Computed values

- Zn3SeS2 (Cc): r2SCAN, without spin-orbit coupling, over all directions effective mass of electrons 0.18 m₀
- calcite-type GaBO3: r2SCAN+rVV10 effective mass of electrons 0.59 m₀
- tetragonal AgZn2BO4 (I-42m, tetragonal): HSE06 with spin-orbit coupling where it matters, over all directions effective mass of electrons 0.34 m₀
- Ho3ScO6 (Ia-3): HSE06 with spin-orbit coupling where it matters, over all directions (remark: without spin-orbit coupling) effective mass of electrons 0.61 m₀